First-principles data

Mo$_3$S$_5$Se$_3$W (P3m1, No. 156), neutral Se-site vacancy (site 2 of 3), pure-element reservoirs, 36-atom supercell / LDA (remark: doubtful: it includes the strain energy of another functional's geometry) / defect formation enthalpy ΔH$_f$ 2.91 eV